First-principles data

| Compound | Symmetry | Case | Functional | Remark | Substitution energy E$_{sub}$ [eV] |
|---|---|---|---|---|---|
| Ta7NbN4 | P3m1 | B substituting for N (site 4 of 4), 1 in 16 | MACE-MPA-0 (machine-learned potential) | - | 1.53 |
| CoAu$_2$Cu$_3$Sn$_6$ | P3m1 | Ni$_{\mathrm{Cu}}$ (next to 1 Co, 1 Cu and 6 Sn), 1 in 9 | r2SCAN+rVV10 | doubtful: it includes the strain energy of another functional's geometry | -0.40 |
| In$_5$GaN$_4$As$_2$ | P1 | P$_{\mathrm{As}}$ (next to 1 Ga and 3 In), 1 in 4 | DFT-PBEsol | - | -0.32 |
| Ga$_6$TeSe$_2$S$_3$ | P3m1 | Hg$_{\mathrm{Ga}}$ (site 3 of 6), 1 in 18 | DFT (LDA) | doubtful: it includes the strain energy of another functional's geometry | 1.18 |
| D019 Ti$_3$Sn | P6$_3$/mmc | Ir$_{\mathrm{Sn}}$, 1 in 6 | DFT-PBEsol | - | 0.26 |
| SrPt2GaAl | I-4m2 | Ni substituting for Pt, 1 in 10 | TM | doubtful: it includes the strain energy of another functional's geometry | 1.25 |
| SrHg$_3$ | P6$_3$/mmc | Ba$_{\mathrm{Sr}}$, 1 in 6 | DFT-PBEsol | - | 0.02 |
| kotulskite (palladium monotelluride) | P6$_3$/mmc | Hf$_{\mathrm{Pd}}$, 1 in 16 | AM05 | doubtful: it includes the strain energy of another functional's geometry | -0.33 |
| In2Ga4As5Sb | Pm | Fe substituting for Ga (site 1 of 4), 1 in 8 | DFT-r2SCAN | - | 1.49 |
| La$_3$Cu$_2$Al$_3$ | P2$_1$/m | Pb$_{\mathrm{Al}}$ (9-fold site), 1 in 12 | DFT (LDA) | doubtful: it includes the strain energy of another functional's geometry | -0.34 |
| Hg$_5$O$_4$Br$_2$ | Ibam | Zn$_{\mathrm{Hg}}$ (site 1 of 3), 1 in 20 | DFT-PBEsol | - | -1.88 |
| ordered Hg$_{0.4}$Zn$_{0.6}$Se | Cm | Ga$_{\mathrm{Zn}}$ (site 1 of 3), 1 in 9 | PET-OMat-S (machine-learned potential) | - | 0.58 |
| W$_2$TiMoSe$_8$ | Cm | Nb$_{\mathrm{W}}$ (site 2 of 2), 1 in 4 | PET-MAD-S 1.6 (machine-learned potential) | doubtful: it includes the strain energy of another functional's geometry | -1.22 |
| HfCo$_3$Al$_2$ | P$\bar{3}$m1 | Ir$_{\mathrm{Co}}$ (next to 4 Al and 4 Hf), 1 in 18 | PET-OMat-S (machine-learned potential) | - | -0.64 |
| Ba$_2$BiTaO$_6$ | R$\bar{3}$ | Ir$_{\mathrm{Ta}}$, 1 in 4 | AM05 | doubtful: it includes the strain energy of another functional's geometry | 8.41 |
| Pb$_2$TiSnO$_6$ | R3 | Al$_{\mathrm{Pb}}$ (site 2 of 2), 1 in 8 | DFT-PBEsol | doubtful: it relaxed to a cell whose proportions differ from the given one's by over 8% | -2.03 |
| iron digermanide (FeGe$_2$) | I4/mcm | Cu$_{\mathrm{Ge}}$, 1 in 16 | DFT-r2SCAN | - | 0.35 |
| TiV2Ir | F-43m | Nb substituting for V (next to 4 Ti and 4 V), 1 in 16 | DFT-HSE06 | - | 0.30 |
| breyite (CaSiO3) | P-1 | Bi substituting for Si (site 1 of 3), 1 in 6 | r2SCAN+rVV10 | - | 8.06 |
| HfPt$_3$Se$_5$Te$_3$ | P3m1 | Sb$_{\mathrm{Se}}$ (site 4 of 5), 1 in 15 | r2SCAN+D3(BJ) | - | 0.04 |
| Zr$_6$PtPd | Pm$\bar{3}$ | Hf$_{\mathrm{Zr}}$, 1 in 24 | DFT-HSE06 | - | 0.07 |
| Cd$_2$Zn$_2$S$_3$Se | Amm2 | Hg$_{\mathrm{Zn}}$, 1 in 8 | DFT-PBEsol | - | 1.17 |
| Nb$_3$V$_2$C$_2$N$_3$ | P3m1 | Zr$_{\mathrm{Nb}}$ (site 1 of 3), 1 in 12 | PET-OMAD-S (machine-learned potential) | - | 0.38 |
| CsMnTe$_2$ | P$\bar{1}$ | Pb$_{\mathrm{Mn}}$, 1 in 8 | DFT-r2SCAN | - | 1.06 |